Simulation summary

* MgIn2Se4 in Fd-3m, substitutional Sb impurity at the Se site, 3.12% Sb doping: AM05 computed largest eigenvalue gap in the neighborhood of the Fermi level 0.367 eV, computed energy gap between occupied and unoccupied states 0.000 eV
* AgAlTe2 in I-42d, Re substituting for Ag, 1 in 8: MACE-MPA-0 (machine-learned potential) energy of substitution 4.11 eV
* ZnIr2Sn2(10-11) slab in P-3m1, 12.4 Å thick: r2SCAN meta-GGA surface energy γ 1.13 J m⁻²
* TaSi4C5 in P3m1, substitutional Bi impurity at the Ta site, 1 of 4 replaced: DFT (PBEsol) energy of substitution 3.99 eV